First-principles data

[HSE06 on r²SCAN geometries] amorphous InGaZnO4, Ga atom (bonded to 4 O at 1.81 to 1.85 Å), defect-free, quenched sample 7 (remark: such values missed their lab check; a learned potential made the glass): ⁷¹Ga C_Q = -16.4 MHz